First-principles data

| Compound | Space group | Case | Method | Mean distance to the nearest neighbour [Å] | Distance between the film's outermost nuclei [Å] | Shortest distance between two atoms [Å] |
|---|---|---|---|---|---|---|
| Hf3In4 (110) | P4/mbm | 14.3 Å film | r2SCAN | 2.994 | 12.29 | 2.937 |